r2SCAN run on Cu2ScInO4 (No. 10) finished: average volume per atom = 13.2 Å^3/atom
r2SCAN run on RbBiSc2O6 (No. 148) finished: average volume per atom = 18.2 Å^3/atom